First-principles data

PBEsol ΔSCF on r2SCAN+rVV10 geometries predicts that a Ti atom (in C4H11O3Ti; bonded to 3 O, and to 2 O of the surface) of the adsorbed product of the step O-Ti(OEt)3* + H2O → O-Ti(OH)(OEt)2* + EtOH (earlier: Ti(OEt)4 monomer binds at O-H and loses OEt as EtOH) on hydroxylated anatase TiO2(001), with 4.7 terminal OH per nm² (coverage 0.78 per nm²) (remark: not checked against measurements; the real surface's full reconstruction is left out; the product may have lower forms; less sure for a transition metal in a compound) has a core-level Ti 2p3/2 binding-energy shift (relative to Ti bonded to 4 O in gaseous Ti(OEt)4) of 0.32 eV.